Crystal & Space group & System & Method & Remark & Density of states within about 0.4 eV of the Fermi level [states/eV per atom] \\
\hline
MgNi4P2 & P4_2/mnm & neutral P on the Ni site, 28-atom cell & r2SCAN & - & 0.502 \\
Nb2Mn3Rh & P6_3/mmc & neutral Nb on the Rh site, 36-atom cell & HSE06 & - & 0.715 \\
Ta3TiV2C6 & P3m1 & Si substitutional on C (site 2 of 6), 1 in 24 & HISS & doubtful: the cells may differ in a second way, such as a distortion that only some of them made, so their differences needn't come from the stated change & 0.257 \\
Zr4BN3 & Pm-3m & - & PBEsol & - & 0.296 \\